DFT results

* B at the symmetric (10$\bar{1}$2)[1$\bar{2}$10] tilt GB in Ru (hcp), interstitial segregant, 2.92 atoms/nm² of boundary: r2SCAN + Landauer transport (remark: this method missed its lab check on pure metals' clean boundaries; may not be converged) change in specific resistance relative to the clean grain boundary 0.002 fΩ m², RA product 0.546 fΩ m², average probability of electron reflection 48.7 %, specific Landauer conductance (per unit area) 0.8916 ×10¹⁵ S/m²
* 5-atom Cu cluster on the clean buckled-dimer Si(100)-p(2×2) surface, energetically preferred flat adsorption geometry: r2SCAN+rVV10 shortest Cu-Cu distance in the cluster 2.38 Å, minimum distance to surface Si atoms 2.28 Å, net spin magnetization of the cluster by Hirshfeld partitioning 0.0 μB, adhesion energy of the cluster to the support, without cluster relaxation energy (positive = attractive) 10.47 eV
* the reaction SiCl2* → SiCl* + Cl* on Si-terminated tetragonal MoSi2(112): harmonic transition-state theory on rev-vdW-DF2 (remark: this method missed its lab check on barriers; the surface itself rearranges) common logarithm of the rate constant of the back reaction in s⁻¹ per site, at 300 °C and unit coverages 7.3
* P6_3mc GaN, (0001) thin film, in-plane biaxial strain -2%, homogeneous ferroelectric switching along the path through the planar h-BN-like configuration: LDA (remark: not checked against measurements) switching barrier E$_b$ 710.8 meV per formula unit